Simulation summary

compound & case & method & remark & result \\
\hline
α-cristobalite SiO2(101) with 4.9 single silanols per nm² & reaction O-Si(nPr)Cl2* + H → O-Si(nPr)Cl* + HCl (ligand's removal by a hydrogen atom; following O-H* + Si(nPr)Cl3 → O-Si(nPr)Cl2* + HCl; the grafted Si is bonded to one O of the surface), 1.63 nm² cell & transition-state theory on ωB97M-V//r2SCAN+rVV10 & not checked against measurements & log10 r (r in s⁻¹ per free site), from the gas phase at 1 Torr and 100 °C -8.4; log10 r (r in s⁻¹ per free site), from the gas phase at 1 Torr and 200 °C -5.5; log10 r (r in s⁻¹ per free site), from the gas phase at 1 Torr and 300 °C -3.6; log10 r (r in s⁻¹ per free site), from the gas phase at 1 Torr and 400 °C -2.2 \\
Br-Ge(100) surface (2×1, 1 Br on each dimer atom) & etch step (*Ge)2GeBr2 + HBr(g) → (*Ge)GeBr3 + *GeH (HBr breaking the Ge-Ge back bond; once the site has reacted with 1 Br2), simulation cell of 1.28 nm² & transition-state theory on RPBE//r2SCAN+rVV10 & r2SCAN+rVV10 missed its lab check on barriers; includes the strain of a crowded layer; one ligand starts as a bridge to another atom; other bonds change too & log₁₀ of the barrier-crossing rate (s⁻¹ per free site) from the gas phase at 25 °C and 1 Torr -41.4; log₁₀ of the barrier-crossing rate (s⁻¹ per free site) from the gas phase at 250 °C and 1 Torr -22.6; log₁₀ of the barrier-crossing rate (s⁻¹ per free site) from the gas phase at 600 °C and 1 Torr -12.4 \\
H-Si(111) surface with each top Si atom singly terminated & etch step (*Si)3Si• + CF4(g) → (*Si)3SiF + CF3(g) (the dangling bond taking F from CF4), simulation cell of 1.15 nm² & transition-state theory on r2SCAN+rVV10 & this method missed its lab check on barriers; semilocal DFT tends to lower or remove radicals' barriers & log₁₀ of the barrier-crossing rate (s⁻¹ per free site) from the gas phase at 25 °C and 1 Torr -16.0; log₁₀ of the barrier-crossing rate (s⁻¹ per free site) from the gas phase at 250 °C and 1 Torr -7.6; log₁₀ of the barrier-crossing rate (s⁻¹ per free site) from the gas phase at 600 °C and 1 Torr -2.9; log₁₀[k(25 °C)/s⁻¹] for reaction from the adsorbed complex -7.9 \\
(0001) surface of β-Si$_3$N$_4$ terminated by NH$_2$ (6.0 nm⁻²) and NH (6.0 nm⁻²) & etch step (*N)2(*NH)HfF + H2O(g) → (*N)2HfF(OH)···*NH2 (H2O adding across the Hf-N back bond (to *NH); Hf in place of the reacting Si atom; the site also has a dative bond to *NH), simulation cell of 1.50 nm² & transition-state theory on HSE06-D3(BJ)//r2SCAN+rVV10 with a ωB97M-V cluster correction & r2SCAN+rVV10 missed its lab check on barriers & log₁₀ of the barrier-crossing rate (s⁻¹ per free site) from the gas phase at 25 °C and 1 Torr 3.9; log₁₀ of the barrier-crossing rate (s⁻¹ per free site) from the gas phase at 250 °C and 1 Torr 2.8; log₁₀ of the barrier-crossing rate (s⁻¹ per free site) from the gas phase at 600 °C and 1 Torr 2.4; log₁₀[k(25 °C)/s⁻¹] for reaction from the adsorbed complex 4.4; log₁₀[k(250 °C)/s⁻¹] for reaction from the adsorbed complex 8.1; log₁₀[k(600 °C)/s⁻¹] for reaction from the adsorbed complex 10.2 \\
clean Ge(001)-2×1, with its top layer of Si & reaction GeH4(g) → GeH3* + H* (dissociative adsorption) at the two atoms of one dimer (bare Si and bare Si), 2.56 nm² cell & transition-state theory on HSE06-D3(BJ)//r2SCAN+rVV10 & r2SCAN+rVV10 missed its lab check on barriers & log10 r (r in s⁻¹ per free site), from the gas phase at 1 Torr and 300 °C 4.2; log10 r (r in s⁻¹ per free site), from the gas phase at 1 Torr and 400 °C 4.0; log10 r (r in s⁻¹ per free site), from the gas phase at 1 Torr and 500 °C 3.8; lg(k/s⁻¹), adsorbed state → TS, at 300 °C 9.2; lg(k/s⁻¹), adsorbed state → TS, at 400 °C 9.6; lg(k/s⁻¹), adsorbed state → TS, at 500 °C 10.0 \\
GaN(0001) with co-adsorbed H on surrounding sites & reaction Al(CH3)3(g) + NH2* → NH(Al(CH3)2)* + CH4(g) (exchange with a surface group; the two bonds swap partners) at a surface Ga atom, 3/4 ML H, with an H-terminated Ga neighbour, 1.05 nm² supercell & transition-state theory on HSE06-D3(BJ)//r2SCAN+rVV10 & not checked against measurements; other bonds change too; the surface rearranged as it relaxed & log10 r (r in s⁻¹ per free site), from the gas phase at 1 Torr and 700 °C 2.5; log10 r (r in s⁻¹ per free site), from the gas phase at 1 Torr and 900 °C 2.0; log10 r (r in s⁻¹ per free site), from the gas phase at 1 Torr and 1100 °C 1.7 \\
clean Si(001)-(2×1) & reaction GeH4(g) → GeH3* + H* (dissociative adsorption; GeH3 goes to the Si atom and H to the As atom) at the two atoms of one dimer (bare Si and bare As), A = 2.36 nm² per surface cell & transition-state theory on RPBE//r2SCAN+rVV10 & r2SCAN+rVV10 missed its lab check on barriers; a lower path may exist & log10 r (r in s⁻¹ per free site), from the gas phase at 1 Torr and 400 °C -4.6; log10 r (r in s⁻¹ per free site), from the gas phase at 1 Torr and 600 °C -2.7; log10 r (r in s⁻¹ per free site), from the gas phase at 1 Torr and 800 °C -1.4; log10 r (r in s⁻¹ per free site), from the gas phase at 1 Torr and 1000 °C -0.6 \\
otherwise H-covered Si(001)-2×1, with one C atom just under the site & reaction Si2H6(g) → SiH3* + SiH3* (dissociative adsorption) at the two atoms of one dimer (bare Si and bare Si), 2.36 nm² cell & transition-state theory on HSE06-D3(BJ)//r2SCAN+rVV10 & r2SCAN+rVV10 missed its lab check on barriers; a lower path may exist & log10 r (r in s⁻¹ per free site), from the gas phase at 1 Torr and 400 °C 2.8; log10 r (r in s⁻¹ per free site), from the gas phase at 1 Torr and 600 °C 2.7; log10 r (r in s⁻¹ per free site), from the gas phase at 1 Torr and 800 °C 2.6; log10 r (r in s⁻¹ per free site), from the gas phase at 1 Torr and 1000 °C 2.7; lg(k/s⁻¹), adsorbed state → TS, at 400 °C 8.7; lg(k/s⁻¹), adsorbed state → TS, at 600 °C 9.6 \\
hydroxylated anatase TiO$_2$(001) surface with a terminal OH density of 4.7 nm⁻² & reaction O-H* + InMe3 → O-InMe2* + CH4 (first ligand exchange), A = 1.28 nm² per surface cell & transition-state theory on HSE06-D3(BJ)//r2SCAN+rVV10 & r2SCAN+rVV10 missed its lab check on barriers & log10 r (r in s⁻¹ per free site), from the gas phase at 1 Torr and 400 °C 4.2; lg(k/s⁻¹), adsorbed state → TS, at 100 °C 7.9; lg(k/s⁻¹), adsorbed state → TS, at 200 °C 9.0; lg(k/s⁻¹), adsorbed state → TS, at 300 °C 9.7; lg(k/s⁻¹), adsorbed state → TS, at 400 °C 10.2 \\
InF$_3$(01$\bar{1}$2) facet & ligand transfer F* + HCl → Cl* + HF, which hands Cl to a top In atom (originally bonded to 6 F), surface area of 1.17 nm² per cell & transition-state theory on ωB97M-V//r2SCAN+rVV10 & r2SCAN+rVV10 missed its lab check on barriers & log10 r (r in s⁻¹ per free site) from the gas phase at 1 Torr, 250 °C 4.8; log10 r (r in s⁻¹ per free site) from the gas phase at 1 Torr, 350 °C 4.5; log10 of the rate coefficient in s⁻¹ for crossing the activation barrier from the adsorbed state, 150 °C 11.2; log10 of the rate coefficient in s⁻¹ for crossing the activation barrier from the adsorbed state, 250 °C 11.4; log10 of the rate coefficient in s⁻¹ for crossing the activation barrier from the adsorbed state, 350 °C 11.6 \\
five-coordinate site of GaF$_3$(01$\bar{1}$2) & ligand transfer F* + SiCl4 → Cl* + SiFCl3, which hands Cl to a top Ga atom (originally bonded to 5 F), surface area of 2.01 nm² per cell & transition-state theory on RPBE//r2SCAN+rVV10 & r2SCAN+rVV10 missed its lab check on barriers; this method's largest rise lies between other states & log10 r (r in s⁻¹ per free site) from the gas phase at 1 Torr, 150 °C -11.9; log10 r (r in s⁻¹ per free site) from the gas phase at 1 Torr, 250 °C -9.6; log10 r (r in s⁻¹ per free site) from the gas phase at 1 Torr, 350 °C -7.9 \\
α-AlF$_3$(01$\bar{1}$2) with one extra AlF$_3$ formula unit & ligand transfer F* + HCl → Cl* + HF, which hands Cl to the added Al atom (originally bonded to 5 F), surface area of 1.92 nm² per cell & transition-state theory on r2SCAN+rVV10 & this method missed its lab check on barriers; a higher saddle may lie on the way; the barrier may be largely the molecule's release from another site & log10 r (r in s⁻¹ per free site) from the gas phase at 1 Torr, 250 °C -2.5; log10 r (r in s⁻¹ per free site) from the gas phase at 1 Torr, 350 °C -1.7; log10 of the rate coefficient in s⁻¹ for crossing the activation barrier from the adsorbed state, 150 °C -5.4; log10 of the rate coefficient in s⁻¹ for crossing the activation barrier from the adsorbed state, 250 °C -1.8; log10 of the rate coefficient in s⁻¹ for crossing the activation barrier from the adsorbed state, 350 °C 0.7 \\
bare WO$_3$(001) in the monoclinic phase & reaction MoO2Cl2 → MoO2Cl* + Cl* (dissociative adsorption), A = 1.08 nm² per surface cell & transition-state theory on HSE06-D3(BJ)//r2SCAN+rVV10 & r2SCAN+rVV10 missed its lab check on barriers & log10 r (r in s⁻¹ per free site), from the gas phase at 1 Torr and 200 °C 3.8; log10 r (r in s⁻¹ per free site), from the gas phase at 1 Torr and 300 °C 3.0; log10 r (r in s⁻¹ per free site), from the gas phase at 1 Torr and 400 °C 2.4; lg(k/s⁻¹), adsorbed state → TS, at 100 °C 4.9; lg(k/s⁻¹), adsorbed state → TS, at 200 °C 6.3; lg(k/s⁻¹), adsorbed state → TS, at 300 °C 7.2 \\
clean Si$_{0.75}$Ge$_{0.25}$(001) 2x1 & reaction PH3(g) → PH2* + H* (dissociative adsorption) at the two atoms of one dimer (bare Si and bare Si), A = 2.41 nm² per surface cell & transition-state theory on rev-vdW-DF2//r2SCAN+rVV10 & r2SCAN+rVV10 missed its lab check on barriers; one random arrangement of the alloy & log10 r (r in s⁻¹ per free site), from the gas phase at 1 Torr and 400 °C 4.8; log10 r (r in s⁻¹ per free site), from the gas phase at 1 Torr and 600 °C 4.2; log10 r (r in s⁻¹ per free site), from the gas phase at 1 Torr and 800 °C 3.9; log10 r (r in s⁻¹ per free site), from the gas phase at 1 Torr and 1000 °C 3.8; lg(k/s⁻¹), adsorbed state → TS, at 400 °C 6.8; lg(k/s⁻¹), adsorbed state → TS, at 600 °C 8.1 \\
unpassivated MgO(100) surface & etch step *Mg + *OH + HBr(g) → *Mg-Br + H2O(g) (HBr turning OH into H2O; once the site has reacted with 1 HBr), simulation cell of 1.41 nm² & transition-state theory on RPBE//r2SCAN+rVV10 & not checked against measurements; a barrierless path may exist; the products lie above the transition state & log₁₀ of the barrier-crossing rate (s⁻¹ per free site) from the gas phase at 250 °C and 1 Torr -3.7; log₁₀ of the barrier-crossing rate (s⁻¹ per free site) from the gas phase at 600 °C and 1 Torr -0.9; log₁₀[k(25 °C)/s⁻¹] for reaction from the adsorbed complex -2.5; log₁₀[k(250 °C)/s⁻¹] for reaction from the adsorbed complex 4.2; log₁₀[k(600 °C)/s⁻¹] for reaction from the adsorbed complex 7.7 \\